MACE-MPA-0 (machine-learned potential) run on cubic NaBa₂O₆Cl (Fm3̄m, #225) finished: volume = 15.5 Å3/atom
HSE06@PBE run on trigonal ordered Mg₀.₂₅Cd₀.₂₅Hg₀.₂₅Zn₀.₂₅S (P3, #143) finished: calculated band gap = 2.13 eV
r2SCAN+D4 run on Bi2Te3 (R-3m), sheet, 1 layer finished: electron affinity χ = 4.21 eV [expt.: Bi2Te3 (R-3m): electron affinity 5.2 eV]
DFT-LDA run on orthorhombic ordered In₀.₅Ga₀.₂₅Al₀.₂₅As (Pmm2, #25) finished: polycrystalline shear modulus in the Voigt-Reuss-Hill approximation = 34.33 GPa, modulus of elasticity (Hill average) = 87.95 GPa, ν (Hill average) = 0.281, empirical Vickers hardness estimate = 5.184 GPa, longitudinal sound speed in the polycrystalline material = 4.633 km/s, aggregate shear-wave velocity VS = 2.558 km/s